First-principles data

hexagonal PbAt2 (P6_3mc) / LDA+SOC / electron effective mass: 0.09 m0
trigonal Rb2SnH6 (P-3m1) / LDA / electron effective mass: 0.37 m0
orthorhombic ordered Ba0.5Sr0.5Al2S2Se2 (C222) / r2SCAN (remark: doubtful) / electron effective mass: 0.69 m0
monoclinic CsKAg2ZrS4 (P2) / r2SCAN / electron effective mass: 0.42 m0
monoclinic RbTaOI2Br2 (C2) / rSCAN (remark: doubtful) / electron effective mass: 1.23 m0
CaAl2S4 (P-42m) / PBEsol+D3(BJ) / electron effective mass: 0.47 m0
Sn5PbO8 (P-1) / rVV10 (remark: doubtful) / electron effective mass: 0.93 m0
Bi2AsP5S12 (Pm) / r2SCAN+D3(BJ) / electron effective mass: 0.39 m0
hexagonal BaIn2P2 (P6_3/mmc) / r2SCAN / electron effective mass: 0.09 m0
rhombohedral BaAsO3 (R3m) / r2SCAN / electron effective mass: 0.49 m0
triclinic HgGaAlTe2SSe (P1) / PBEsol / electron effective mass: 0.17 m0
orthorhombic ordered AuGa0.5Al0.5O2 (Pnnm) / PBEsol / electron effective mass: 0.46 m0
monoclinic ordered BiSeI0.5Br0.5 (Pm) / rVV10 / electron effective mass: 0.21 m0
MgZn5Se2Te4 (P3m1) / r2SCAN / electron effective mass: 0.18 m0
monoclinic KTlPdClBr3 (Pm) / PBEsol / electron effective mass: 0.75 m0
tetragonal Fr2K2OI2 (I4/mmm) / HSE06 / electron effective mass: 0.32 m0